Calculated properties

Calculations on rutile TiO2 (+3% uniaxial deformation along [001], cell otherwise fixed) with HSE06 yield a calculated band gap E_g of 3.3 eV. In experiments on unstrained TiO2 (rutile, P42/mnm), the band gap is 3.0 eV (bulk).
With GFN1-xTB (tight binding), we obtain for α-Si3N4 (-2.25% biaxial strain parallel to (0001)) an E(ε) − E(0) of 12.81 meV/atom and a ⟨σ_∥⟩ (tension positive) of -8.043 GPa.
With PBE+D3(BJ), we obtain for trigonal Ga2 Se1 Te1 [No. 164] (-0.75% [1-100] uniaxial strain) a lattice parameter a of 3.913 Å, a cell length c of 16.29 Å, a theoretical density of 5.296 g cm⁻³, an average nearest-neighbor distance ⟨d_NN⟩ of 2.513 Å, a minimum first-shell distance around Se of 2.520 Å and a longest Se–X distance (X = first-shell neighbor) of 2.526 Å.
Calculations on cubic Ni3 Ru5 [No. 229] with PBEsol yield a density of states within about 0.2 eV of the Fermi energy of 1.314 states/eV per atom, a spin polarization near the Fermi level of 20.10 % and a largest atomic spin magnetic moment of 0.429 μ_B.